* Ru(0001) with adsorbed HF and no other surface species or termination layer, coverage 0.99 per nm², intact: rev-vdW-DF2 (remark: the same calculation in r2SCAN+rVV10 missed its lab check) adsorption energy (negative if bound) -0.21 eV
* amorphous-phase In₂O₃, O atom (bonded to 3 In; 3.26 Å from the defect) at an O vacancy holding two H (charge 0; as two H on metals; the missing O was bonded to 4 In; nearest metals In at 2.0 Å, In at 2.2 Å, In at 2.3 Å, In at 2.6 Å and In at 3.7 Å): HSE06 on r2SCAN geometries (remark: such values missed their lab check; a learned potential made the glass) quadrupole coupling C_Q of ¹⁷O 4.92 MHz
* Pca2₁ ZrO₂ with 3.12% Sr on cation sites, compensated by vacancies on 1.56% of O sites, (001) film at -2% biaxial strain, one quasi-random Zr31SrO63 cell: r2SCAN+rVV10 density 6.124 g/cm³, effective polar phonon frequency 318 cm-1
* MnP-type RhSi(011) slab with one W-for-Si substitution 1.4 Å from its Si-terminated surface, axes b < a < c: rev-vdW-DF2 (remark: a whole plane shifted sideways, so it may depend on the slab's size) height of W above the clean surface's top atoms -1.44 Å, displacement of W from the lattice site 0.40 Å, distance from W to the nearest Rh 2.45 Å, distance from W to the nearest Si 2.68 Å, Bader charge of W 0.99 e, largest displacement of a host atom 0.50 Å
* reaction Al(EtCp)I2* → Al(EtCp)I* + I* on Al/Co-terminated CoAl(110): RPBE//rev-vdW-DF2 (remark: a bond is so stretched that an adsorbate may be little more than its pieces; the barrier may be far too high, as the path may not begin at the reactant's lowest pose) activation barrier from the adsorbed reactant 0.87 eV
* Pca2₁ HfO₂ with 9.38% Ca on cation sites, compensated by vacancies on 4.69% of O sites, stress-free, one quasi-random Hf29Ca3O61 cell: r2SCAN+rVV10 (remark: not checked against measurements; the polar phase is strongly distorted; a more distorted form of the stress-free polar phase is lower) Hill bulk modulus 198 GPa, Hill shear modulus 82 GPa
* bare molybdenum(110), full inhibitor layer of imidazole (bound by imidazole → C3H3N2* + ½ H2), 1.54 nm² cell, 5.9 molecules per nm²: optB88-vdW//r2SCAN+rVV10 (remark: r2SCAN+rVV10 missed its lab check on layers' densities and losses) mean reaction energy per molecule -1.69 eV, reaction energy of putting back the most weakly held molecule -0.55 eV
* amorphous InGaZnO₄ with a low mass density of 5.24 g cm⁻³, In atom (neighbours O at 2.07, 2.15, 2.21, 2.22, 2.24 and 2.27 Å; nearest metal Ga at 3.04 Å; 3.03 Å from the defect) at interstitial H (charge 0; as H on metal; nearest metals Zn at 1.7 Å, Zn at 1.8 Å, In at 3.0 Å, Zn at 3.1 Å and Ga at 3.5 Å): r2SCAN (remark: a learned potential made the glass; the structure isn't a minimum in HSE06; this form is never the stable one in HSE06) net s spin on the atom (in its PAW sphere) -0.001 electrons, net p spin on the atom (in its PAW sphere) -0.001 electrons, net d spin on the atom (in its PAW sphere) 0.000 electrons
* OH-terminated α-cristobalite SiO₂(101) bearing 4.9 single Si–OH groups per square nanometer, F atom (in F3Ge; bonded to Ge; one of 3 alike) of reacted GeF4 (split into F3GeHO (with OH from the slab, with no bond to the surface) and F (on Si)), coverage 0.61 per nm²: HSE06 ΔSCF on r2SCAN+rVV10 geometries (remark: not checked against measurements; other products may be lower) core-level F 1s binding-energy shift (relative to F bonded to Ge in gaseous GeF4) -1.62 eV
* substitutional hydrogen on an oxygen site, H_O, in amorphous indium gallium zinc oxide (In:Ga:Zn = 10:1:1): HISS (remark: a learned potential made the glass; not checked against measurements; leaves out sites that trap nothing; some of its traps are shallow in r2SCAN, and may ionise in a larger cell) standard deviation over sites of the transition level (+1/-1) 0.37 eV, standard deviation over sites of the transition level (+1/-1, after any downhill hop at each charge) 0.33 eV
* monoclinic indium aluminum nitride InAl₇N₈ (Cm, no. 8), Feᵢ defect, an ordered alloy: r2SCAN distance from the Fe atom to its nearest neighbour, N (charge +3) 1.94 Å, distance from the Fe atom to its nearest neighbour, N (charge +2) 2.01 Å, distance from the Fe atom to its nearest neighbour, N (charge +1) 2.06 Å, distance from the Fe atom to its nearest neighbour, N (charge 0) 1.86 Å
* Mn substituting for Ru at the Σ3 (111)[11̄0] symmetric tilt grain boundary in CsCl-type RuAl, 3.24 solute atoms per nm²: LDA + Landauer transport (remark: the same calculation in r2SCAN missed its lab check on pure metals' clean boundaries; the functionals differ widely on the added resistance; what a magnetic solute adds depends strongly on the functional; may not be converged) specific resistance added to the clean boundary's 0.040 fΩ m², specific resistance 1.53 fΩ m², mean electron reflection probability 68.0 %, Landauer conductance per area 0.4436 ×10¹⁵ S/m²